We ran PBEsol on C2 Cd1 N4 Sr1 (P2/m, monoclinic) and found that its directionally averaged lattice thermal conductivity κ$_L$ at 300 K is 2.646 W/mK and its directionally averaged lattice thermal conductivity at 300 K without isotope scattering is 2.650 W/mK.

We ran SOGGA11 on Bi1 In2 Ni4 Sb1 Ti4 (I-4, tetragonal) ((001) plane strained biaxially by -1%) and found that its elastic strain energy is 2.909 meV per atom and its mean biaxial stress (tension positive) is -2.137 GPa.

When TiSe$_2$ (titanium(IV) selenide) (P6$_3$mc, hexagonal) ((0001) plane strained biaxially by -1.6%) is calculated with r2SCAN+D3(BJ), the electronic density of states near the Fermi level (within about 0.2 eV) is 0.282 states/eV per atom, the elastic strain energy is 5.532 meV per atom and the mean biaxial stress (tension positive) is -2.478 GPa.

When ordered Si$_{0.5}$Ge$_{1.5}$N$_2$O (P1, triclinic) is calculated with PBEsol, the polycrystalline longitudinal sound velocity is 6.862 km/s, the speed of sound (shear waves, polycrystal) is 3.986 km/s and the θ$_D$ from elastic constants is 562.9 K.

When SrZrO3 (P21/m) is calculated with PBE0, the calculated bandgap is 5.98 eV.

When Br6 Cs1 Li1 Rb1 Rh1 (P3m1, trigonal) ((11-20) plane strained biaxially by +1.5%) is calculated with PBEsol, the total (electronic + ionic) dielectric constant is 8.4.

We ran TM on Ca2AuNi2 (Immm) (on the lattice of Ca2RhNi2) and found that its electronic density of states near the Fermi level (within about 0.2 eV) is 0.569 states/eV per atom.

We ran r2SCAN on MgSe (magnesium selenide) (Cmc2$_1$, orthorhombic) and found that its VRH shear modulus G is 17.56 GPa, its modulus of elasticity (Hill average) is 47.19 GPa, its highest Gamma-point phonon wavenumber of the calculated cell is 317.9 cm-1, its ν$_{VRH}$ is 0.344, its polycrystalline longitudinal sound velocity is 4.746 km/s and its speed of sound (shear waves, polycrystal) is 2.316 km/s.

When Ge1 In4 Pb3 Te4 (Cm, monoclinic) is calculated with rVV10, the average volume per atom is 37.9 Å3/atom.

We ran MACE-MPA-0 (machine-learned potential) on Al1 O1 Ti2 (P6$_3$/mmc, hexagonal) and found that its formation energy from the elements is -1.53 eV per atom.

When C15 CaAl$_2$ (Fd-3m, cubic) is calculated with r2SCAN+SOC, the electronic density of states near the Fermi level (within about 0.2 eV) is 0.434 states/eV per atom.

We ran PBEsol on Cd2ZnSSe2 (Imm2) and found that its formation energy from the elements is -0.62 eV per atom.

We ran r2SCAN+rVV10 on Ni1 V5 (P2/m, monoclinic) and found that its electronic density of states near the Fermi level (within about 0.2 eV) is 1.171 states/eV per atom.

When Al2 Ba3 Mo1 O9 (P-3m1, trigonal) is calculated with HSE06, the calculated bandgap is 3.25 eV.

When Co1 Mn2 Mo1 O6 (R3, rhombohedral) is calculated with PBEsol, the compression modulus is 239 GPa.

We ran r2SCAN+rVV10 on Al6 Ga1 Sb7 (I-4m2, tetragonal) and found that its formation energy from the elements is -0.23 eV per atom.

When Hf1 In1 Ti1 (P4/nmm, tetragonal) is calculated with r2SCAN, the electronic density of states near the Fermi level (within about 0.2 eV) is 0.876 states/eV per atom.

When RbCN (Cc) (on the lattice of KCN) is calculated with HSE06, the calculated bandgap is 6.63 eV.

When Ag2 Cu1 Rh1 (P4mm, tetragonal) is calculated with TPSS, the formation energy from the elements is 0.14 eV per atom.

When NiRh5 (P-6m2) is calculated with vdW-DF-cx, the average volume per atom is 13.2 Å3/atom.

When ordered Ba$_2$Sb$_{0.5}$As$_{0.5}$ (Cmcm, orthorhombic) is calculated with GAM, the formation energy from the elements is -0.51 eV per atom.

We ran PET-OMat-S (machine-learned potential) on MoW2N6 (C222) and found that its average volume per atom is 21.2 Å3/atom.

We ran PBEsol on Co2 Fe1 Hf3 Pt6 (C2/m, monoclinic) (remark: doubtful: it relaxed to a cell whose proportions differ from the given one's by over 8%) and found that its average volume per atom is 14.8 Å3/atom.

We ran r2SCAN on ordered ZnS$_{0.2}$Se$_{0.4}$Te$_{0.4}$ (R3m, rhombohedral) and found that its average volume per atom is 20.1 Å3/atom.